{"formula": "low-density amorphous structure of InGaZnO4 at 5.53 grams per cubic centimetre", "case": "O atom (bonded to 1 In, 2 Ga and 1 Zn at 1.85 to 2.28 Å), pristine structure from quench run 3", "xc": "LAK on r2SCAN geometries", "remark": "such values missed their lab check; a learned potential made the glass", "quadrupole coupling C_Q of ¹⁷O [MHz]": -2.04}